{"compound": "Ba2OHI(100) surface", "space_group": "C2/m, No. 12", "system": "12.2-Å-thick slab", "method": "LDA", "remark": "doubtful: it includes the strain energy of another functional's geometry", "surface energy σ [J/m^2]": 0.38}
{"compound": "Rh (elemental rhodium)", "system": "(001) film, approximately 9 Å thick", "method": "GGA-PBEsol", "calculated E_gap [eV]": 0.00}
{"compound": "Ca2ZnNAs", "space_group": "P2_1/m, No. 11", "method": "WC", "hole effective mass (harmonic mean over directions) [m_e]": 0.189}
{"compound": "Y6Sb2As3Te", "space_group": "P-1, No. 2", "system": "Sb_As⁰ (site 1 of 2), vs. pure elements, 36 atoms/cell", "method": "HSE06", "remark": "doubtful: it includes the strain energy of another functional's geometry", "formation energy E_f [eV]": 0.98}
{"compound": "OsOBr2", "space_group": "Immm, No. 71", "method": "rev-vdW-DF2", "electronic DOS in a window of about ±0.4 eV centered on the Fermi energy [states/eV per atom]": 0.290}
{"compound": "W2S3Te", "system": "Se substituting for S (site 2 of 3) in a sheet, 16.7% Se", "method": "HSE06", "remark": "doubtful", "conduction band minimum below the vacuum level [eV]": 4.17}
{"compound": "Pt3AuZn2", "space_group": "P4/mmm, No. 123", "system": "V_Pt⁰ (next to 4 Au, 4 Pt and 4 Zn), supercell size: 24 atoms", "method": "GGA-PBEsol", "electronic DOS in a window of about ±0.4 eV centered on the Fermi energy [states/eV per atom]": 0.333}
{"compound": "Hf3AlN2", "space_group": "P63/mmc", "system": "neutral Al-on-Hf antisite (6-fold site), 48-atom cell, from the pure elements", "method": "GGA-PBEsol", "formation energy E_f [eV]": 2.66}
{"compound": "GdRuSi(100) surface", "space_group": "P4/nmm, No. 129", "system": "8.3-Å-thick slab", "method": "r²SCAN", "remark": "doubtful: it includes the strain energy of another functional's geometry", "surface energy σ [J/m^2]": 1.70}
{"compound": "Cu2CdSnBi2", "space_group": "P-4m2, No. 115", "method": "MACE-MPA-0 (machine-learned potential)", "mean atomic volume [Å3/atom]": 24.2}
{"compound": "GaSe2", "space_group": "P-1", "system": "sheet, 4 layers", "method": "LDA", "conduction band minimum below the vacuum level [eV]": 4.49}
{"compound": "MnPdO4", "space_group": "P21/c", "method": "r²SCAN+rVV10", "calculated largest Eg near the Fermi energy [eV]": 0.409, "calculated E_LUMO − E_HOMO [eV]": 0.409}
{"compound": "TaMoS3Se", "space_group": "Pmc2_1, No. 26", "method": "HSE06+D3(BJ)", "remark": "doubtful: it includes the strain energy of another functional's geometry", "E_f [eV/atom]": -1.07}
{"compound": "pyrite-type GeN2(001) surface", "system": "9.4-Å-thick slab", "method": "revTPSS", "conduction band minimum below the vacuum level [eV]": 3.53}
{"compound": "Zn2SSe", "space_group": "Cm, No. 8", "system": "V_S⁰ (site 2 of 3), vs. pure elements, 36 atoms/cell", "method": "GGA-PBEsol", "formation energy E_f [eV]": 3.70}
{"compound": "Mg2STe", "space_group": "R3m", "system": "(11-20) surface, 6.4 Å film", "method": "r²SCAN+D4+SOC", "remark": "doubtful: it includes the strain energy of another functional's geometry", "surface energy σ [J/m^2]": 0.50}